{"formula": "AgZr", "sg": "No. 221", "xc": "LDA", "remark": "doubtful: it includes the strain energy of another functional's geometry", "energy relative to the P4/nmm phase [meV per atom]": 141.5}
{"formula": "Cu2CaGe2", "sg": "No. 139", "xc": "PBEsol", "density of electronic states g(E) within roughly 0.2 eV on either side of the Fermi level [states/eV per atom]": 0.304, "direction-averaged Drude plasma frequency [eV]": 6.016, "Drude plasma frequency for light polarized in the basal plane [eV]": 5.420, "intraband plasma energy for polarisation parallel to the c axis [eV]": 7.058, "directionally averaged resistivity–mean free path product [10⁻¹⁶ Ω m²]": 12.31, "ab-plane ρ × λ [10⁻¹⁶ Ω m²]": 14.62}
{"formula": "Fe2SeS", "sg": "No. 187", "case": "constrained to the Ti2SeS lattice", "xc": "HSE03", "calculated band gap [eV]": 0.0}
{"formula": "CoV5As3", "sg": "No. 193", "xc": "PBE", "largest local spin magnetic moment μ_spin [μ_B]": 0.000}